DFT results

the Y-Zr-In compound YZr3In2 (space group P4/mmm, no. 123) was studied in r2SCAN (remark: the magnetic order is undecided), where its largest atomic magnetic moment equals 0.12 Bohr magnetons, its spontaneous magnetization equals 0.01 T and its absolute DOS spin polarization at EF equals 3 %.